DFT results

CHCHCHC adsorbed on the Al/Ru-terminated RuAl(110) surface by rev-vdW-DF2 => Bader charge on the adsorbate (net) -1.30 e, change in work function due to adsorption of one adsorbate per 1.01 nm² -0.33 eV, highest-frequency harmonic mode of the adsorbate 3048 cm^-1
oxidative attack of H2O2 together with NH3 on the Si–Si bond of the silicon model cluster SiH(SiH3)(OH)-SiH3 in water, stepwise oxidation by 1 molar preassociated etchant with 3 added explicit waters by PBE0-D3(BJ)/SMD//B3LYP-D4 (remark: this method missed its lab check) => Gibbs free energy of association of the separated reactants into the reactant complex at 25 °C 12.5 kJ mol⁻¹, ΔG_TS1 referenced to the separate reactants (Si–O bond making and H transfer, T = 25 °C) 39.7 kJ mol⁻¹, Gibbs free energy of the intermediate (adduct) relative to the separated reactants at 25 °C 30.9 kJ mol⁻¹, G_rel of TS2 (Si–O formation + Si–Si scission + O–O scission + H transfer, 25 °C, zero at isolated reactants) 42.9 kJ mol⁻¹, G(product complex) − G(separated reactants) at 25 °C -486.3 kJ mol⁻¹
transfer of one bromine atom from ScBr3* to the surface, leaving ScBr2*, on Al3Sc(111) (Al/Sc-terminated, 3.4 preadsorbed CH3CH(CH2)CH3/nm²), lateral cell area: 1.16 nm² by harmonic transition-state theory on optB88-vdW//rev-vdW-DF2 (remark: the same calculation in rev-vdW-DF2 missed its lab check on clean surfaces' barriers; the layer rearranges into a higher form than its reference, and a lower one may exist; the barrier may be too high, as the path starts above the reactants' lowest state; the saddle has no imaginary mode on a rigid slab; may be too fast, as any rise to the separated fragments isn't counted) => log10 k_fwd (s⁻¹) at 200 °C 5.9, log10 k_fwd (s⁻¹) at 300 °C 7.1, log10 k_fwd (s⁻¹) at 400 °C 7.8
hydrogen-terminated germanium (110) with one Ge-H bond per top-layer atom, etch step Br2(g) → Br (on a further Ge) + Br (on the site's own Ge), with the surface's Ge-Ge and Ge-Ge parted, and Ge-H formed (the first reaction of Br2 near the Ge-Ge chain bond of (*Ge)(*GeH)2GeH), 1.36 nm² slab model by HSE06-D3(BJ)//r2SCAN+rVV10 (remark: r2SCAN+rVV10 missed its lab check on barriers; another bond may react more easily) => E_act (adsorbed reactants → TS) 0.97 eV, transition-state energy minus the sum of the isolated reactant energies 0.59 eV, backward activation energy E_a,b 1.26 eV
acetic acid adsorbed on fluorinated wurtzite ZnO(0001), with 5.6 bridging F per nm², coverage 0.92 per nm², intact by HSE06-D3//r2SCAN+rVV10 (remark: not checked against measurements; the slab has an unscreened polarization field; at best metastable, as a reacted form is lower in r2SCAN+rVV10) => adsorption energy E_ads (negative = exothermic) -1.48 eV
α-cristobalite SiO2(101) bearing 2.4 trimethylsiloxy groups and 2.4 OH per nm², recoil ejection of Si(CH3)3 from the surface, 9.128 eV center-of-mass recoil of Si(CH3)3 along the outward normal, with its Si atom 2.25 Å below the highest atom and 1 Si-O bond to the substrate, cell area 1.63 nm², T = 0 K, one trajectory by r2SCAN molecular dynamics => magnetization integrated over the atomic spheres of the Si(CH3)3 at 122.8 fs 0.19 μB, magnetization integrated over the atomic spheres of the Si(CH3)3 at 148.3 fs 0.28 μB
amorphous In-Ga-Zn oxide (In:Ga:Zn = 1:1:4), O atom (bonded to 2 In and 2 Zn; 3.83 Å from the defect) at an O vacancy (charge +2; the missing O was bonded to 1 In, 1 Ga and 2 Zn; nearest metals Zn at 2.1 Å, Zn at 2.3 Å, Ga at 2.3 Å, In at 2.6 Å and Ga at 2.9 Å) by LAK on r2SCAN geometries (remark: such values missed their lab check; a learned potential made the glass) => ¹⁷O quadrupolar coupling constant C_Q -1.94 MHz
AlN (P63mc), (10-14) surface, wurtzite structure, 18.1 Å slab, relaxed in the 1×1 cell, cut between atomic planes 0.38 Å apart, with Al outermost on both sides, on one of the slab's two faces, for the outermost N atom by DFT (r2SCAN) (remark: the clean faces are a reconstruction, which may need heat to form; may depend on the slab's thickness) => outward relaxation from the bulk position (lower of 2 distinct values) -0.01 Å, outward relaxation from the bulk-terminated position, larger of 2 distinct values 0.34 Å, minimum of 2 distinct lateral relaxations relative to the bulk site 0.07 Å, in-plane displacement from the bulk position, larger of its 2 distinct values 1.70 Å, Bader atomic charge (minimum of 2 unique values) -2.37 e, Bader atomic charge (maximum of 2 unique values) -2.35 e
the transition state for diffusion of F into the Cu(111) surface, the most weakly bound atom of an adsorbed layer of 5.9 F atoms/nm² (3 per cell), with the others left on the surface, between its most stable site on the surface and that up to 2.15 Å deep by rev-vdW-DF2 (remark: rough, as the saddle is mainly a motion of other atoms; the saddle leads to a state with another adatom moved) => vibrational wavenumber of F in the frozen host (lower of two modes normal to the path) 227 cm^-1, upper transverse-mode frequency of fluorine in the rigid-lattice approximation 313 cm^-1
gas-phase silylation Cu(iPr-amd) + Si2Cl6 → Cu(SiCl3) + SiCl3N(C(CH3)(NCH(CH3)2))(CH(CH3)2), iPr-amd: N,N'-diisopropylacetamidinate by ωB97M-V//ωB97X-D3(BJ) (remark: not checked against measurements; the saddle lies below the separated products) => H(TS) − H(separated reactants) at 298 K on the singlet (S = 0) surface -134.4 kJ mol⁻¹
c-Si, N_Si-Ni_i pair, total spin moment of 1 μB in the 0 charge state and 0 μB in the -1 charge state by HISS (remark: such values missed their lab check) => ΔE_rel at q = 0, initial geometry q = -1 0.15 eV, HR factor, q = 0, starting at the q = -1 geometry 6.9, effective phonon energy at charge 0, 0/-1 configuration coordinate 22 meV, ΔE_rel at q = -1, initial geometry q = 0 0.16 eV, HR factor, q = -1, starting at the q = 0 geometry 7.2, effective phonon energy at charge -1, 0/-1 configuration coordinate 22 meV
H3O⁺-assisted hydrolysis of Si(OH)3–CH3 (a cluster mimicking low-k organosilica) at the Si–C bond in water, 1 further explicit water, etchant at 1 mol/L, dissociative path by r2SCAN-D4/SMD//B3LYP-D4 (remark: this method missed its lab check; with so few waters the barrier may be far off) => Δ‡G at 25 °C (greatest increase from the reactants or any preceding local minimum) 147.0 kJ mol⁻¹, log10(k_Eyring/s⁻¹) per bond at 25 °C with 1 mol/L etchant -13.0